DFT results

α-cristobalite SiO2(101) with 4.9 single silanols per nm², reaction O-SiH(NMe2)2* + Me2NNH2 → O-SiH(NMe2)(NHNMe2)* + HNMe2 (co-reactant's ligand exchange; following O-H* + SiH(NMe2)3 → O-SiH(NMe2)2* + HNMe2; the grafted Si is bonded to one O of the surface), 1.63 nm² cell by RPBE//r2SCAN+rVV10 (remark: r2SCAN+rVV10 missed its lab check on barriers; a higher saddle may lie on the way) → E_a as the largest rise from a minimum to a saddle point 1.43 eV, ΔE_TS (vs. separated reactants) 1.10 eV, reverse energy barrier, maximum climb from a local minimum to a saddle point 1.04 eV